{"compound": "cubic perovskite CsHgF₃", "system": "under an applied pressure of 10 GPa", "method": "DFT (PBE)", "remark": "doubtful", "hole mass (harmonic mean over directions) [m_e]": 0.842}